At the MACE-MPA-0 (machine-learned potential) level, tantalum niobium nitride (Ta2NbN3) in Pmc21 shows a formation energy of -1.02 eV/atom.
According to PET-MAD-S 1.6 (machine-learned potential), barium hafnium molybdenum oxide (BaHfMoO6) in F-43m has a lowest optical phonon at the zone centre (negative if imaginary) of 76.70 cm⁻¹.